Computed values

At the PET-OMAD-S (machine-learned potential) level, La2AuSi2 (C2/m) shows a Debye temperature from elastic wave velocities of 253.2 K.

According to PBEsol, LaNiRuGe2 (F222) has a Debye temperature from elastic wave velocities of 359.1 K.

At the r2SCAN level, Ba2TiSnO6 (Fm-3m) shows a Debye temperature from elastic wave velocities of 559.6 K.

At the HSE06 level, KMgSbBr4Cl2 (C2) shows a Debye temperature from elastic wave velocities of 137.1 K.

At the PET-OMAD-S+D3(BJ) (machine-learned potential) level, GaAl3As2P2 (Pm) shows a Debye temperature from elastic wave velocities of 397.6 K.

At the PBEsol level, Ca3Ga4Al2 (C2/m) shows a Debye temperature from elastic wave velocities of 362.4 K.

At the PBEsol level, YAgCu (I4mm) shows a Debye temperature from elastic wave velocities of 254.9 K.

According to PBEsol, Ag2CuPS4 (I-4) has a Debye temperature from elastic wave velocities of 220.8 K.

According to PBEsol, Sc2ZrCoCu2Al3 (Amm2) has a Debye temperature from elastic wave velocities of 379.5 K.

According to PBEsol, Hf5In2 (C2/m) has a Debye temperature from elastic wave velocities of 212.6 K.

According to PET-OMat-S (machine-learned potential), Cs2As2P (Fmmm) has a Debye temperature from elastic wave velocities of 132.0 K.

At the PBEsol level, CoVO4 (C2/m) shows a Debye temperature from elastic wave velocities of 654.5 K.

At the PET-OMat-S (machine-learned potential) level, Fe6AlGaSi4 (P6/mmm) shows a Debye temperature from elastic wave velocities of 589.0 K.

At the PBEsol level, LaRhAl2 (Cmcm) shows a Debye temperature from elastic wave velocities of 304.2 K.

At the HSE06 level, Li6Ac2As3P (Cm) shows a Debye temperature from elastic wave velocities of 335.4 K.

At the MACE-MPA-0 (machine-learned potential) level, Ti4Nb3MoFe4 (P2/m) shows a Debye temperature from elastic wave velocities of 338.0 K.

According to r2SCAN, HfTiO4 (hafnium titanate) (I41md) has a Debye temperature from elastic wave velocities of 580.8 K.

According to SevenNet-0 (machine-learned potential), Ti3MoCo2SiGe2 (Pm) has a Debye temperature from elastic wave velocities of 332.4 K.

At the PBEsol level, Ra2SrPo3 (P-3m1) shows a Debye temperature from elastic wave velocities of 136.7 K.

At the PBEsol level, Cu3BiSe4 (Pmn21) shows a Debye temperature from elastic wave velocities of 172.0 K.

At the EAM (force field) level, Co2Pt4Ni3 (C2/m) shows a Debye temperature from elastic wave velocities of 274.9 K.

At the SevenNet-0 (machine-learned potential) level, Ni3CN (Cmcm) shows a Debye temperature from elastic wave velocities of 265.8 K.

At the PBEsol level, AlGaPAs (I-4m2) shows a Debye temperature from elastic wave velocities of 282.1 K.

According to PBEsol, Mg5La6Ag (Cmmm) has a Debye temperature from elastic wave velocities of 213.8 K.